Calculated properties

Within r2SCAN + spin-orbit coupling, holes in Sr2TiO4 in P21/c (remark: The holes are so heavy that they may hop rather than move in bands, which the calculation assumes) is found to have a Seebeck coefficient at 900 K and a carrier concentration of 1e+18 cm⁻³ of 818 uV/K, a Seebeck coefficient at 900 K and a carrier concentration of 1e+19 cm⁻³ of 620 uV/K, a Seebeck coefficient at 900 K and a carrier concentration of 1e+20 cm⁻³ of 421 uV/K and a Seebeck coefficient at 900 K and a carrier concentration of 1e+21 cm⁻³ of 224 uV/K.
Holes in the valence band of calcium indate in Pnma, No. 62 was studied in r2SCAN + spin-orbit coupling, where its Seebeck coefficient at 900 K and a carrier concentration of 1e+18 cm⁻³ equals 875 uV/K, its Seebeck coefficient at 900 K and a carrier concentration of 1e+19 cm⁻³ equals 677 uV/K, its Seebeck coefficient at 900 K and a carrier concentration of 1e+20 cm⁻³ equals 478 uV/K and its Seebeck coefficient at 900 K and a carrier concentration of 1e+21 cm⁻³ equals 280 uV/K.
Holes in Mg3Si2O5(OH)4 in P31m was studied in r2SCAN + spin-orbit coupling, where its Seebeck coefficient at 900 K and a carrier concentration of 1e+18 cm⁻³ equals 846 uV/K, its Seebeck coefficient at 900 K and a carrier concentration of 1e+19 cm⁻³ equals 648 uV/K, its Seebeck coefficient at 900 K and a carrier concentration of 1e+20 cm⁻³ equals 449 uV/K and its Seebeck coefficient at 900 K and a carrier concentration of 1e+21 cm⁻³ equals 250 uV/K.
Within HSE06 + spin-orbit coupling, holes in the valence band of CuAu-I AlInAs₂ is found to have a Seebeck coefficient at 900 K and a carrier concentration of 1e+18 cm⁻³ of 630 uV/K, a Seebeck coefficient at 900 K and a carrier concentration of 1e+19 cm⁻³ of 434 uV/K, a Seebeck coefficient at 900 K and a carrier concentration of 1e+20 cm⁻³ of 252 uV/K and a Seebeck coefficient at 900 K and a carrier concentration of 1e+21 cm⁻³ of 115 uV/K.
Holes in the valence band of SnCdAsP in I2₁2₁2₁, No. 24 was studied in HSE06 + spin-orbit coupling, where its Seebeck coefficient at 900 K and a carrier concentration of 1e+18 cm⁻³ equals 546 uV/K, its Seebeck coefficient at 900 K and a carrier concentration of 1e+19 cm⁻³ equals 447 uV/K, its Seebeck coefficient at 900 K and a carrier concentration of 1e+20 cm⁻³ equals 262 uV/K and its Seebeck coefficient at 900 K and a carrier concentration of 1e+21 cm⁻³ equals 115 uV/K.
Mobile electrons in lead zirconate in P4mm, No. 99 was studied in r2SCAN + spin-orbit coupling, where its Seebeck coefficient at 900 K and a carrier concentration of 1e+18 cm⁻³ equals -514 uV/K, its Seebeck coefficient at 900 K and a carrier concentration of 1e+19 cm⁻³ equals -318 uV/K and its Seebeck coefficient at 900 K and a carrier concentration of 1e+20 cm⁻³ equals -140 uV/K.
Within r2SCAN + spin-orbit coupling, mobile electrons in TlNaO₂ in R3̄m, No. 166 (remark: The undoped crystal's own electrons and holes change the coefficient by 10 μV/K or more up to 10¹⁸ per cm³ at 900 K, and the second set's often at heavier doping and lower temperature too. Those values hang on the gap, and on giving electrons and holes the same relaxation time. r2SCAN usually makes a gap too narrow. HSE06 gives these bands a gap of 1.80 eV) is found to have a Seebeck coefficient at 900 K and a carrier concentration of 1e+18 cm⁻³ of -454 uV/K, a Seebeck coefficient at 900 K and a carrier concentration of 1e+19 cm⁻³ of -275 uV/K and a Seebeck coefficient at 900 K and a carrier concentration of 1e+20 cm⁻³ of -111 uV/K.
Electrons in NbCl4 in C2/m was studied in HSE06 + spin-orbit coupling, where its Seebeck coefficient at 900 K and a carrier concentration of 1e+18 cm⁻³ equals -746 uV/K, its Seebeck coefficient at 900 K and a carrier concentration of 1e+19 cm⁻³ equals -548 uV/K, its Seebeck coefficient at 900 K and a carrier concentration of 1e+20 cm⁻³ equals -350 uV/K and its Seebeck coefficient at 900 K and a carrier concentration of 1e+21 cm⁻³ equals -152 uV/K.
Within r2SCAN + spin-orbit coupling, holes in the valence band of silver bismuthate in R3̄, No. 148 (remark: The undoped crystal's own electrons and holes change the coefficient by 10 μV/K or more up to 10²¹ per cm³ at 300 K, up to 10²¹ at 600 K and up to 10²¹ at 900 K, and the second set's often at heavier doping and lower temperature too. Those values, of which some even have their sign reversed, hang on the overlap, and on giving electrons and holes the same relaxation time. r2SCAN can close a real gap. HSE06 gives these bands no gap) is found to have a Seebeck coefficient at 900 K and a carrier concentration of 1e+18 cm⁻³ of -52 uV/K, a Seebeck coefficient at 900 K and a carrier concentration of 1e+19 cm⁻³ of -52 uV/K, a Seebeck coefficient at 900 K and a carrier concentration of 1e+20 cm⁻³ of -51 uV/K and a Seebeck coefficient at 900 K and a carrier concentration of 1e+21 cm⁻³ of -36 uV/K.
Within r2SCAN + spin-orbit coupling, holes in AgCd2AlTe4 in I-42m is found to have a Seebeck coefficient at 900 K and a carrier concentration of 1e+18 cm⁻³ of 649 uV/K, a Seebeck coefficient at 900 K and a carrier concentration of 1e+19 cm⁻³ of 452 uV/K, a Seebeck coefficient at 900 K and a carrier concentration of 1e+20 cm⁻³ of 261 uV/K and a Seebeck coefficient at 900 K and a carrier concentration of 1e+21 cm⁻³ of 103 uV/K.
Holes in the valence band of BeGeN₂ in Pna2₁, No. 33 was studied in r2SCAN + spin-orbit coupling, where its Seebeck coefficient at 900 K and a carrier concentration of 1e+18 cm⁻³ equals 760 uV/K, its Seebeck coefficient at 900 K and a carrier concentration of 1e+19 cm⁻³ equals 562 uV/K, its Seebeck coefficient at 900 K and a carrier concentration of 1e+20 cm⁻³ equals 366 uV/K and its Seebeck coefficient at 900 K and a carrier concentration of 1e+21 cm⁻³ equals 182 uV/K.
Holes in SnSe5 in C2/m was studied in HSE06 + spin-orbit coupling, where its Seebeck coefficient at 900 K and a carrier concentration of 1e+18 cm⁻³ equals 75 uV/K, its Seebeck coefficient at 900 K and a carrier concentration of 1e+19 cm⁻³ equals 481 uV/K, its Seebeck coefficient at 900 K and a carrier concentration of 1e+20 cm⁻³ equals 313 uV/K and its Seebeck coefficient at 900 K and a carrier concentration of 1e+21 cm⁻³ equals 140 uV/K.
Within r2SCAN + spin-orbit coupling, mobile electrons in BaSrSe₂O₈ in R3̄, No. 148 is found to have a Seebeck coefficient at 900 K and a carrier concentration of 1e+18 cm⁻³ of -562 uV/K, a Seebeck coefficient at 900 K and a carrier concentration of 1e+19 cm⁻³ of -365 uV/K and a Seebeck coefficient at 900 K and a carrier concentration of 1e+20 cm⁻³ of -179 uV/K.
Within r2SCAN + spin-orbit coupling, holes in the valence band of Hg₅SeS₄ in P3m1, No. 156 (remark: The undoped crystal's own electrons and holes change the coefficient by 10 μV/K or more up to 10¹⁹ per cm³ at 300 K, up to 10²⁰ at 600 K and up to 10²⁰ at 900 K, and the second set's often at heavier doping and lower temperature too. Those values, of which some even have their sign reversed, hang on the overlap, and on giving electrons and holes the same relaxation time. r2SCAN can close a real gap. HSE06 gives these bands a gap of 0.06 eV) is found to have a Seebeck coefficient at 900 K and a carrier concentration of 1e+18 cm⁻³ of -80 uV/K, a Seebeck coefficient at 900 K and a carrier concentration of 1e+19 cm⁻³ of -68 uV/K, a Seebeck coefficient at 900 K and a carrier concentration of 1e+20 cm⁻³ of 89 uV/K and a Seebeck coefficient at 900 K and a carrier concentration of 1e+21 cm⁻³ of 108 uV/K.
Within HSE06 + spin-orbit coupling, mobile electrons in germanium triphosphide in R3̄m, No. 166 is found to have a Seebeck coefficient at 900 K and a carrier concentration of 1e+18 cm⁻³ of 8 uV/K, a Seebeck coefficient at 900 K and a carrier concentration of 1e+19 cm⁻³ of 8 uV/K, a Seebeck coefficient at 900 K and a carrier concentration of 1e+20 cm⁻³ of 8 uV/K and a Seebeck coefficient at 900 K and a carrier concentration of 1e+21 cm⁻³ of 10 uV/K.
Holes in the valence band of AgYTe₂ in P4̄2₁m, No. 113 was studied in HSE06 + spin-orbit coupling, where its Seebeck coefficient at 900 K and a carrier concentration of 1e+18 cm⁻³ equals 605 uV/K, its Seebeck coefficient at 900 K and a carrier concentration of 1e+19 cm⁻³ equals 409 uV/K, its Seebeck coefficient at 900 K and a carrier concentration of 1e+20 cm⁻³ equals 227 uV/K and its Seebeck coefficient at 900 K and a carrier concentration of 1e+21 cm⁻³ equals 101 uV/K.